{"compound": "La6CuZn5", "space_group": "Immm", "method": "r2SCAN", "interband ε2 (3 eV)": 8.1, "interband ε2 (5 eV)": 7.0}
{"compound": "orthorhombic scandium cobalt silicide Sc2Co2Si", "space_group": "Immm", "method": "r2SCAN", "interband ε2 (3 eV)": 14, "interband ε2 (5 eV)": 8.1}
{"compound": "hexagonal YbCN3H3", "space_group": "P63/m", "method": "r2SCAN", "interband ε2 (3 eV)": 0.97, "interband ε2 (5 eV)": 0.90}
{"compound": "Ru2Rh4Pd", "space_group": "R-3m", "method": "r2SCAN", "interband ε2 (0.5 eV)": 181, "interband ε2 (0.75 eV)": 138, "interband ε2 (1 eV)": 110, "interband ε2 (1.25 eV)": 70, "interband ε2 (1.5 eV)": 46, "interband ε2 (2 eV)": 33}
{"compound": "tetragonal Ca-Pd-Bi compound CaPd4Bi2", "space_group": "P42/mnm", "method": "r2SCAN", "interband ε2 (0.5 eV)": 79, "interband ε2 (0.75 eV)": 62, "interband ε2 (1 eV)": 45, "interband ε2 (1.25 eV)": 31, "interband ε2 (1.5 eV)": 22, "interband ε2 (2 eV)": 16}
{"compound": "monoclinic calcium palladium phosphide Ca2Pd6P", "space_group": "C2/m", "method": "r2SCAN", "interband ε2 (3 eV)": 11, "interband ε2 (5 eV)": 5.2}
{"compound": "tetragonal dysprosium iridium silicide DyIr2Si2", "space_group": "I4/mmm", "method": "r2SCAN", "interband ε2 (3 eV)": 12, "interband ε2 (5 eV)": 8.9}
{"compound": "LaAgAl3", "space_group": "I-4m2", "method": "r2SCAN", "interband ε2 (3 eV)": 13, "interband ε2 (5 eV)": 7.6}